trigonal ordered Sn₀.₅Ge₀.₅S₂ in P-3m1, [11-20], [0001] shear strain component = +2.25% by vdW-DF-cx (remark: doubtful) -> electron band mass 0.36 mₑ
monoclinic Sc₃Li₂NaN₃Cl₃ in Cm, biaxially strained by +2.4% in the (010) plane, cell otherwise fixed by GGA-PBEsol (remark: doubtful) -> electron band mass 0.92 mₑ
orthorhombic AlGa₃PAs₃ in Amm2, +1.6% [010] uniaxial strain by GGA-PBE -> electron band mass 0.05 mₑ
rhombohedral SnZrGeSi₃N₈ in R3m, +1.2% [0001] uniaxial strain by GLLB-SC -> electron band mass 0.21 mₑ